First-principles data

[r²SCAN+rVV10] monoclinic (P21/c) HfO2 with Zr on 50% of the cation sites, with the dopants filling adjacent cation planes in turn, normal to the polar phase's a axis, stress-free, Hf16Zr16O64 cell: one third of the trace of the static dielectric tensor at fixed strain = 18.5, lowest principal static dielectric constant at constant strain = 15.1, intermediate principal value of the clamped static dielectric tensor = 19.4, greatest principal value of the static relative permittivity tensor at zero strain change = 21.1
[r²SCAN+rVV10] hydrogen-covered AlN(0001), reaction Mg(C5H5)2(g) + H* → MgC5H5* + C5H6(g) (exchange with a surface group; the molecule's C atom bonds to the surface group's H atom, and the rest of the molecule stays on the surface) at a surface Al atom, three out of four top-layer atoms carry H, 1.00 nm² simulation cell (remark: other bonds change too; the product isn't quite the equation's): zero-point correction to ΔE_rxn, from the separated reactants to the separated products = 0.05 eV